Calculated properties

crystal  system  method  remark  ionization potential [eV]
As₂Te₃  two-dimensional structure, -0.75% uniaxial strain along the shortest lattice vector  DFT-PBE  -  4.57
BiScTe3  sheet  HSE03  doubtful  5.12
Pb₂Sn₂I₇Br  two-dimensional structure, in-plane strain: +4%, biaxial  DFT (LDA)  doubtful  6.49
HfPtS₂Se₂  two-dimensional structure  DFT-r2SCAN  -  5.85
P  two-dimensional structure  DFT (LDA)  -  5.02
TiSn₂Se₆  two-dimensional structure, +3% uniaxial strain along the shortest lattice vector  LAK  -  6.20
PdTe2  sheet, +2% biaxial strain in its plane  HSE06@PBE  -  5.71
Ti₂S₃Se  two-dimensional structure  DFT-PBE  -  6.21
Sc2Te3  sheet, +2% uniaxial strain along a shortest lattice vector  DFT-PBEsol  -  5.21
TiSSe  sheet, on the lattice of SnSSe  DFT-PBEsol  doubtful  5.89
GaS  sheet  HSE06@PBE  -  6.77
SnS₂  two-dimensional structure, using the PtS₂ cell parameters  HSE06@PBE  -  7.08
TeI  two-dimensional structure, in-plane strain: +1.5%, biaxial  PBE+D3  -  5.11
Cd₂ZnCl₆  two-dimensional structure  PBE+D3  -  7.95
Al₂SeS  two-dimensional structure  DFT-r2SCAN  -  6.20
WTe₂  two-dimensional structure  DFT (LDA)  -  4.98